Computed values

Within HSE06+D3, HgWSe2 [P-6m2] is found to have a calculated minimum direct band gap of 1.07 eV and a density ρ of 10.66 g/cm3. Within DFT-r2SCAN, Be4Te3Se [P-43m] (temperature: 300) is found to have a lattice thermal conductivity along [001] at room temperature obtained by solving the BTE with r2SCAN force constants of 40.32 W m⁻¹ K⁻¹.